First-principles data

At the r2SCAN meta-GGA level, Mg4P6N12Te [I-43m] shows a principal component of the electric field gradient at the magnesium site of 0.41 ×10²¹ V/m², a magnesium electric field gradient (EFG) asymmetry parameter of 0.00, a Mg quadrupolar coupling magnitude of 1.95 MHz, a highest NQR transition frequency for Mg of 0.585 MHz, a principal component of the electric field gradient at the phosphorus site of -0.85 ×10²¹ V/m² and a phosphorus electric field gradient (EFG) asymmetry parameter of 0.00.